Simulation summary

CsLa(SO4)2 in No. 14, (10-2) slab, outermost layer 2 O, subsurface O, from the bulk band edges by r²SCAN → electron affinity 2.60 eV
Ba2NiTeO6 in No. 166, (10-14) slab, outermost layer a half layer of Ba, subsurface O, from the bulk band edges by HSE06 → electron affinity 1.07 eV
K2SrCu(NO2)6 in No. 69, (100) slab, outermost layer N, subsurface K2O4, from the bulk band edges by r²SCAN → electron affinity 4.12 eV
AgBi2F12 in No. 2, (101) slab, outermost layer F, subsurface F and F, from the bulk band edges by HSE06 → electron affinity 7.85 eV